We ran r2SCAN+rVV10 on Ag2PdCl4 in Cmce and found that its ΔEf is -0.7 eV/atom. When BaSrCd4 in Imm2 is calculated with DFT (r2SCAN), the cell volume per atom is 31 Å³/atom. We ran HSEsol on BeAl2S4 in Fd-3m, No. 227 and found that its magnetic moment per atom is 0.0 μB per atom. We ran r2SCAN+rVV10 on LiAlGe2P4 in I-4, No. 82 and found that its ΔEf is -0.3 eV/atom.